An O vacancy holding one H (charge 0; as H on metal; the missing O was bonded to 1 In and 2 Zn; nearest metals Zn at 1.5 Å, Zn at 2.2 Å, In at 2.3 Å, Ga at 3.0 Å and Zn at 3.4 Å) in reduced-density amorphous InGaZnO4 (ρ = 5.53 g cm⁻³) was studied in HSE06 (remark: not checked against measurements; a learned potential made the glass; it may ionize in a larger cell), where its energy relative to the average of the two neighboring charge states (positive if this form is never stable) equals 1.04 eV.
An O vacancy holding one H (charge 0; as H on metal; the missing O was bonded to 1 In, 1 Ga and 1 Zn; nearest metals Ga at 2.1 Å, Zn at 2.2 Å, In at 2.2 Å, Zn at 3.3 Å and Zn at 3.5 Å) in amorphous In-Ga-Zn-O (In:Ga:Zn = 1:3:6) was studied in HSE06 (remark: not checked against measurements; a learned potential made the glass; it may ionize in a larger cell), where its energy relative to the average of the two neighboring charge states (positive if this form is never stable) equals 0.59 eV.
Within HSE06, an O vacancy holding one H (charge 0; as H on metal; the missing O was bonded to 1 In and 3 Zn; nearest metals Zn at 1.6 Å, In at 2.1 Å, Zn at 2.1 Å, Zn at 2.1 Å and Zn at 3.1 Å) in amorphous In-Zn oxide (In:Zn = 1:3) (remark: not checked against measurements; a learned potential made the glass; it may ionize in a larger cell) is found to have an energy relative to the average of the two neighboring charge states (positive if this form is never stable) of 0.83 eV.
An O vacancy with one H 2.3 Å away (charge 0; as H on metal; the missing O was bonded to 3 In and 1 Zn; the metals nearest to the vacant site are In at 1.9 Å, In at 2.0 Å, In at 2.7 Å, Zn at 2.7 Å and In at 3.4 Å) in amorphous In-Ga-Zn oxide (In:Ga:Zn = 5:1:3) was studied in HSE06 (remark: not checked against measurements; a learned potential made the glass; the structure isn't a minimum in HSE06), where its energy relative to the average of the two neighboring charge states (positive if this form is never stable) equals 1.44 eV.
Within HSE06, interstitial H (charge 0; as H on metal; nearest metals Zn at 1.7 Å, Ga at 1.9 Å, In at 2.9 Å, Ga at 3.1 Å and In at 3.1 Å) in amorphous In-Ga-Zn-O (In:Ga:Zn = 2:2:1) (remark: not checked against measurements; a learned potential made the glass; the structure isn't a minimum in HSE06) is found to have an energy relative to the mean of the two neighbouring charge states, positive if this form is never stable, counting only the hydride at -1 of 2.72 eV.
Interstitial H (charge 0; as H on metal; nearest metals Zn at 1.6 Å, Zn at 1.7 Å, Ga at 2.6 Å, Zn at 2.7 Å and Zn at 2.9 Å) in amorphous Ga-Zn oxide (Ga:Zn = 1:2) was studied in HSE06 (remark: not checked against measurements; a learned potential made the glass; the structure isn't a minimum in HSE06), where its energy relative to the mean of the two neighbouring charge states, positive if this form is never stable, counting only the hydride at -1 equals 2.81 eV.
Within HSE06, an O vacancy holding one H (charge 0; as H on metal; the missing O was bonded to 2 Ga and 1 Zn; nearest metals Zn at 1.7 Å, Ga at 1.9 Å, Ga at 1.9 Å, Ga at 3.1 Å and Zn at 3.3 Å) in amorphous In-Ga-Zn-O (In:Ga:Zn = 1:2:1) (remark: not checked against measurements; a learned potential made the glass; it may ionize in a larger cell) is found to have an energy relative to the average of the two neighboring charge states (positive if this form is never stable) of 1.00 eV.